First-principles data

We ran HSE12 on ZrVW₂ (space group P4/mmm) (remark: without LO-TO splitting) and found that its highest Γ-point phonon frequency is 304 cm⁻¹.
When Ba₂Ir₂RhAuB₄ (space group C222) is calculated with PBEsol (remark: without LO-TO splitting), the highest Γ-point phonon frequency is 633 cm⁻¹.
When Na₂AsPS₄ (space group P1) is calculated with r²SCAN (remark: without LO-TO splitting), the highest Γ-point phonon frequency is 511 cm⁻¹.
We ran PBEsol on LaAgNiZn (space group R3m) (remark: without LO-TO splitting) and found that its highest Γ-point phonon frequency is 202 cm⁻¹.
When beta-molybdenum diboride (at a pressure of 2.5 GPa) is calculated with PET-MAD-S 1.6 (machine-learned potential) (remark: without LO-TO splitting), the highest Γ-point phonon frequency is 902 cm⁻¹.
When HfPt₂Au (space group I4/mmm) (biaxial ε_∥ = +1%, (001) plane) is calculated with r²SCAN (remark: without LO-TO splitting), the highest Γ-point phonon frequency is 147 cm⁻¹.
We ran LDA on CaZnSn (space group P6₃mc) (at a pressure of 1 GPa) (remark: without LO-TO splitting) and found that its highest Γ-point phonon frequency is 238 cm⁻¹.
We ran PET-MAD-S 1.6 (machine-learned potential) on ordered Rb₀.₅K₀.₅AgSe (space group P4mm) (remark: without LO-TO splitting) and found that its highest Γ-point phonon frequency is 136 cm⁻¹.